Computed values

α-Al2O3, calcium-zinc pair (Ca_Al–Zn_Al), charge -1, spin 1/2, about C1 symmetry, nucleus: Zn with 5 O at 1.90 to 2.25 Å, part of the defect, 2.33 Å from the atom with the most spin | r²SCAN on HSE06 geometries | eQV_zz/h (⁶⁷Zn) 19.9 MHz | Voronoi atomic spin population ρ 0.028 electrons
ZnO, silver-tin pair (Ag_Zn–Sn_Zn), charge +2, spin 1/2, about C1 symmetry, nucleus: Zn with 4 O at 1.96 to 1.98 Å, 3.47 Å from the atom with the most spin | PBEsol on HSE06 geometries (remark: the sign means little, as η is near 1) | eQV_zz/h (⁶⁷Zn) 1.46 MHz
AlN, zinc-hydrogen pair (Zn_Al–H_i), charge +1, spin 1/2, about Cs symmetry, nucleus: Zn with 1 H at 1.85 Å, 3 N at 1.89 to 2.04 Å and 2 Al at 2.62 to 2.63 Å, part of the defect, 2.04 Å from the atom with the most spin | PBEsol on HSE06 geometries | eQV_zz/h (⁶⁷Zn) -41.2 MHz | Voronoi atomic spin population ρ 0.060 electrons